With r2SCAN+rVV10, we obtain for C3H6MnN4O4 [Pca21] an E(VB) − E(VB−1) in the spin channel of the valence-band maximum of 0.00 eV.